Calculated properties

Task: estimate the r2SCAN result for Nb2RuPtSn2 (I-42d) (at 300 K).
Answer: median free path (heat carriers) 100 nm, median speed (heat carriers) 2.5 km/s and median lifetime (heat carriers) 35 ps

Q: What does r2SCAN give for TbPO4 (I41/amd) (at 600 K)?
A: The median free path (heat carriers) is 33 nm, the median speed (heat carriers) is 3.5 km/s and the median lifetime (heat carriers) is 9.0 ps.

Task: estimate the r2SCAN+rVV10 result for AgAuBaGeS4 (C2) (for T = 300 K).
Answer: median free path (heat carriers) 21 nm, median speed (heat carriers) 1.5 km/s and median lifetime (heat carriers) 13 ps

Task: estimate the r2SCAN+rVV10 result for TiS3 (titanium trisulfide) (P2_1/m) (for T = 600 K).
Answer: median free path (heat carriers) 15 nm, median speed (heat carriers) 3.2 km/s and median lifetime (heat carriers) 4.6 ps

Task: estimate the r2SCAN result for Al8Mo3 (C2/m) (for T = 300 K).
Answer: median free path (heat carriers) 39 nm, median speed (heat carriers) 4.3 km/s and median lifetime (heat carriers) 8.7 ps

Task: estimate the r2SCAN result for BeAl2SiN4 (I-42m) (at 300 K).
Answer: median free path (heat carriers) 130 nm, median speed (heat carriers) 6.2 km/s and median lifetime (heat carriers) 19 ps

Task: estimate the r2SCAN+U result for BiNi2ScO6 (R3) (at 300 K).
Answer: median free path (heat carriers) 110 nm, median speed (heat carriers) 3.1 km/s and median lifetime (heat carriers) 30 ps

Task: estimate the r2SCAN+rVV10 result for xilingolite (Bi2Pb3S6) (for T = 300 K).
Answer: median free path (heat carriers) 6.4 nm, median speed (heat carriers) 1.3 km/s and median lifetime (heat carriers) 5.5 ps

Task: estimate the r2SCAN result for Ba2AlTaO6 (R-3m) (at 600 K).
Answer: median free path (heat carriers) 17 nm, median speed (heat carriers) 2.7 km/s and median lifetime (heat carriers) 6.0 ps

Task: estimate the r2SCAN+U result for MoO11P3Si (R-3c) (for T = 600 K).
Answer: median free path (heat carriers) 26 nm, median speed (heat carriers) 3.1 km/s and median lifetime (heat carriers) 6.6 ps

Q: What does r2SCAN give for CsV3O6(SeO3)2 (P63) (at 600 K)?
A: The median free path (heat carriers) is 9.0 nm, the median speed (heat carriers) is 1.8 km/s and the median lifetime (heat carriers) is 4.5 ps.

Q: What does r2SCAN give for F5KLiTm (P2_1/c) (for T = 300 K)?
A: The median free path (heat carriers) is 17 nm, the median speed (heat carriers) is 2.3 km/s and the median lifetime (heat carriers) is 6.0 ps.

Task: estimate the r2SCAN+rVV10 result for WTe2 (R3m) (at 600 K).
Answer: median free path (heat carriers) 55 nm, median speed (heat carriers) 2.1 km/s and median lifetime (heat carriers) 22 ps

Q: What does r2SCAN give for F2Fe2OS2Sr2 (I4/mmm) (for T = 300 K)?
A: The median free path (heat carriers) is 10 nm, the median speed (heat carriers) is 2.6 km/s and the median lifetime (heat carriers) is 3.8 ps.

Q: What does r2SCAN give for KPS4Sn (P2_1/c) (for T = 300 K)?
A: The median free path (heat carriers) is 6.7 nm, the median speed (heat carriers) is 1.5 km/s and the median lifetime (heat carriers) is 4.0 ps.

Q: What does r2SCAN give for O4Pd3Tl (Fm-3m) (for T = 600 K)?
A: The median free path (heat carriers) is 12 nm, the median speed (heat carriers) is 1.9 km/s and the median lifetime (heat carriers) is 7.4 ps.

Q: What does r2SCAN+rVV10 give for MgCd2Se2S (Cmc21) (at 300 K)?
A: The median free path (heat carriers) is 150 nm, the median speed (heat carriers) is 1.7 km/s and the median lifetime (heat carriers) is 76 ps.

Task: estimate the r2SCAN result for MgS2 (Pa-3) (for T = 600 K).
Answer: median free path (heat carriers) 15 nm, median speed (heat carriers) 3.3 km/s and median lifetime (heat carriers) 4.4 ps

Task: estimate the r2SCAN+rVV10 result for SSe2Sr3 (P-3m1) (for T = 300 K).
Answer: median free path (heat carriers) 33 nm, median speed (heat carriers) 2.2 km/s and median lifetime (heat carriers) 15 ps

Q: What does r2SCAN give for Al3InN4 (Cm) (for T = 300 K)?
A: The median free path (heat carriers) is 330 nm, the median speed (heat carriers) is 4.1 km/s and the median lifetime (heat carriers) is 79 ps.

Q: What does r2SCAN+U give for brownmillerite Ca2FeGaO5 (for T = 600 K)?
A: The median free path (heat carriers) is 9.6 nm, the median speed (heat carriers) is 3.6 km/s and the median lifetime (heat carriers) is 2.4 ps.

Q: What does r2SCAN give for epsilon-dititanium nitride (for T = 300 K)?
A: The median free path (heat carriers) is 81 nm, the median speed (heat carriers) is 4.0 km/s and the median lifetime (heat carriers) is 21 ps.

Task: estimate the r2SCAN+U result for MnNi2O6Sn (R3) (for T = 600 K).
Answer: median free path (heat carriers) 44 nm, median speed (heat carriers) 3.7 km/s and median lifetime (heat carriers) 9.5 ps

Task: estimate the r2SCAN+U result for WMoF6 (R-3) (at 300 K).
Answer: median free path (heat carriers) 21 nm, median speed (heat carriers) 2.9 km/s and median lifetime (heat carriers) 7.0 ps

Task: estimate the r2SCAN result for BaClO2Sb (Cmcm) (for T = 300 K).
Answer: median free path (heat carriers) 18 nm, median speed (heat carriers) 2.2 km/s and median lifetime (heat carriers) 9.9 ps

Q: What does r2SCAN give for PbTiO3 (P21/m) (at 300 K)?
A: The median free path (heat carriers) is 5.4 nm, the median speed (heat carriers) is 2.3 km/s and the median lifetime (heat carriers) is 4.3 ps.

Q: What does r2SCAN+U give for AsMnO6Zn (P-31c) (for T = 600 K)?
A: The median free path (heat carriers) is 6.9 nm, the median speed (heat carriers) is 3.3 km/s and the median lifetime (heat carriers) is 2.3 ps.

Q: What does r2SCAN+U give for MnCO3 (P2/c) (at 300 K)?
A: The median free path (heat carriers) is 12 nm, the median speed (heat carriers) is 3.1 km/s and the median lifetime (heat carriers) is 3.4 ps.

Q: What does r2SCAN+rVV10 give for chalcopyrite zinc tin arsenide (for T = 600 K)?
A: The median free path (heat carriers) is 100 nm, the median speed (heat carriers) is 2.3 km/s and the median lifetime (heat carriers) is 44 ps.

Q: What does r2SCAN give for LiIO3 (lithium iodate) (P6_3) (for T = 300 K)?
A: The median free path (heat carriers) is 7.4 nm, the median speed (heat carriers) is 2.2 km/s and the median lifetime (heat carriers) is 3.3 ps.

Q: What does r2SCAN+rVV10 give for Bi2Ca4Te (I-42d) (for T = 300 K)?
A: The median free path (heat carriers) is 29 nm, the median speed (heat carriers) is 1.9 km/s and the median lifetime (heat carriers) is 13 ps.

Q: What does r2SCAN+U+rVV10 give for VOCl (vanadium(III) oxychloride) (Pmmn) (for T = 600 K)?
A: The median free path (heat carriers) is 13 nm, the median speed (heat carriers) is 3.4 km/s and the median lifetime (heat carriers) is 4.2 ps.